Calculated properties

BaPtAl2 [No. 160], point defect v_Al^0 (site 2 of 2), 32-atom supercell, referenced to the pure elements | r²SCAN (remark: doubtful) | defect formation enthalpy ΔH_f 1.14 eV
In5GaP3As3 [Pm], neutral In vacancy (site 2 of 5), 24-atom cell, from the pure elements | TM (remark: doubtful: it includes the strain energy of another functional's geometry) | defect formation enthalpy ΔH_f 3.19 eV
Si4C3Ge [Pmc21], neutral Ge-on-Si antisite (next to 2 C), 32-atom cell, from the pure elements | r²SCAN | defect formation enthalpy ΔH_f 0.64 eV
In3GaPSb3 [No. 1], point defect In_i^0, 32-atom supercell, referenced to the pure elements | HSE (remark: doubtful: it includes the strain energy of another functional's geometry) | defect formation enthalpy ΔH_f 2.33 eV
AuCu3 [No. 139], point defect v_Cu^0 (site 1 of 2), supercell of 32 atoms, under copper-rich conditions | r²SCAN | defect formation enthalpy ΔH_f 0.84 eV
TiNb2Mo4Al [No. 166], point defect Al_Nb^0, 32-atom supercell, referenced to the pure elements | PET-MAD-S 1.6 (machine-learned potential) | defect formation enthalpy ΔH_f 0.44 eV
Li2MgGeTe4 [No. 82], point defect v_Li^0 (site 2 of 2), 32-atom supercell, referenced to the pure elements | r²SCAN | defect formation enthalpy ΔH_f 2.85 eV
TaNb8 [No. 139], point defect N_i^0, supercell of 27 atoms, under tantalum-rich conditions | r²SCAN+SOC | defect formation enthalpy ΔH_f -2.83 eV
In3Ga5Se5S3 [No. 156], point defect v_Se^0 (site 1 of 5), 64-atom supercell, referenced to the pure elements | DFT-LDA (remark: doubtful: it includes the strain energy of another functional's geometry) | defect formation enthalpy ΔH_f 3.01 eV
TiNi9Si2 [P4/mmm], neutral Ti vacancy, 48-atom cell, from the pure elements | MACE-MPA-0 (machine-learned potential) | defect formation enthalpy ΔH_f 3.53 eV
MgWPt2 [No. 123], point defect v_Pt^0, 32-atom supercell, referenced to the pure elements | r²SCAN+D3(BJ)+SOC | defect formation enthalpy ΔH_f 3.08 eV
MgZnGe3O8 [No. 8], point defect H_i^0, 26-atom supercell, referenced to the pure elements | HSE (remark: doubtful: it includes the strain energy of another functional's geometry) | defect formation enthalpy ΔH_f 2.30 eV
TaNi6Zn [P4/mmm], neutral Ta vacancy, 32-atom cell, from the pure elements | GGA-PBEsol | defect formation enthalpy ΔH_f 4.38 eV
Hf2TiNbSi8 [No. 21], point defect Hf_Si^0 (next to 3 Hf, 1 Nb, 9 Si and 1 Ti), 36-atom supercell, referenced to the pure elements | GGA-PBEsol | defect formation enthalpy ΔH_f 1.64 eV
Mg3Pb4S3Se4 [No. 160], point defect Pb_Mg^0 (site 3 of 3), 42-atom supercell, referenced to the pure elements | GGA-PBEsol (remark: doubtful: it relaxed to a cell whose proportions differ from the given one's by over 8%) | defect formation enthalpy ΔH_f 1.63 eV
Ga7P3AsSb3 [No. 8], point defect O_i^0, 42-atom supercell, referenced to the pure elements | DFT-LDA (remark: doubtful: it includes the strain energy of another functional's geometry) | defect formation enthalpy ΔH_f -2.44 eV